{"formula": "monoclinic Pb4Br4ICl3", "sg": "Cm, No. 8", "xc": "rVV10", "me* [m_0]": 0.64}
{"formula": "rhombohedral LiPbSeI", "sg": "R3m, No. 160", "xc": "DFT-r2SCAN", "me* [m_0]": 0.34}